adsorbed Ta monomer on compressively strained Cu(100) (3%, biaxial) by r²SCAN+rVV10 (remark: this method missed its lab check on metal adatoms; functionals disagree on its spin) -> E_ads (vs. isolated atom, negative = bound) -4.550 eV